When solid Sn(NO3)4 (molecular crystal, space group P21/c, 4 formula units per primitive cell) is calculated with r2SCAN+rVV10//rev-vdW-DF2 (remark: the same calculation in rev-vdW-DF2 missed its lab check on differences between like compounds; melting and decomposition are ignored), the log₁₀(P_sat/Pa) at -25 °C is -4.2, the log₁₀(P_sat/Pa) at 25 °C is -0.9, the log₁₀(P_sat/Pa) at 75 °C is 1.5 and the T_sub(P_vap = 1 Torr) is 364 K.

We ran PBE0-D4//rev-vdW-DF2 on solid Cu2(iPr-guan)2 (molecular crystal, C2221, Z = 2 (primitive cell)) (remark: the same calculation in rev-vdW-DF2 missed its lab check on differences between like compounds; melting and decomposition are ignored; this method overstates metal-organics' vapor pressures, on average over tenfold) and found that its log₁₀(P_sat/Pa) at 25 °C is -1.6, its log₁₀(P_sat/Pa) at 100 °C is 2.3, its log₁₀(P_sat/Pa) at 150 °C is 4.0, its log₁₀(P_sat/Pa) at 200 °C is 5.4 and its T_sub(P_vap = 1 Torr) is 370 K.

When solid Ti2(C6H18N4Si)2(NMe2)4 (C6H18N4Si has SMILES CN(C)[Si]([N-2])(N(C)C)N(C)C) (molecular solid crystallizing in P-1, primitive cell containing 1 formula unit) is calculated with r2SCAN+rVV10//rev-vdW-DF2 (remark: the same calculation in rev-vdW-DF2 missed its lab check on differences between like compounds; melting and decomposition are ignored), the log₁₀(P_sat/Pa) at 25 °C is -10.8, the log₁₀(P_sat/Pa) at 150 °C is -1.8, the log₁₀(P_sat/Pa) at 200 °C is 0.5, the log₁₀(P_sat/Pa) at 250 °C is 2.3 and the T_sub(P_vap = 1 Torr) is 517 K.

We ran rev-vdW-DF2 on solid Ga(C7H9N)Cl3 (C7H9N has SMILES Cc1cncc(C)c1) (molecular crystal, space group P-1, 2 formula units per primitive cell) (remark: this method missed its lab check on differences between like compounds; melting and decomposition are ignored; this method overstates metal-organics' vapor pressures, on average over tenfold; a very soft mode may overstate the entropy and pressure; this functional's sublimation energies depend on the pseudopotentials) and found that its log₁₀(P_sat/Pa) at 25 °C is -3.6, its log₁₀(P_sat/Pa) at 100 °C is 0.5, its log₁₀(P_sat/Pa) at 150 °C is 2.4, its log₁₀(P_sat/Pa) at 200 °C is 3.8 and its T_sub(P_vap = 1 Torr) is 416 K.

When solid Dy(iPr-guan)3 (molecular crystal, space group P-1, 2 formula units per primitive cell) is calculated with r2SCAN-D4//rev-vdW-DF2 (remark: the same calculation in rev-vdW-DF2 missed its lab check on differences between like compounds; melting and decomposition are ignored; this method overstates metal-organics' vapor pressures, on average over tenfold), the log₁₀(P_sat/Pa) at 25 °C is -4.0, the log₁₀(P_sat/Pa) at 150 °C is 2.6, the log₁₀(P_sat/Pa) at 200 °C is 4.3, the log₁₀(P_sat/Pa) at 250 °C is 5.6 and the T_sub(P_vap = 1 Torr) is 410 K.

We ran rev-vdW-DF2 on the Fe(PH3)(CO)4 crystal (molecular crystal, space group Cc, 2 formula units per primitive cell) (remark: this method missed its lab check on differences between like compounds; melting and decomposition are ignored; this method overstates metal-organics' vapor pressures, on average over tenfold; this functional's sublimation energies depend on the pseudopotentials) and found that its log₁₀(P_sat/Pa) at -50 °C is -1.2, its log₁₀(P_sat/Pa) at 0 °C is 1.9, its log₁₀(P_sat/Pa) at 25 °C is 3.0, its log₁₀(P_sat/Pa) at 50 °C is 4.0 and its T_sub(P_vap = 1 Torr) is 278 K.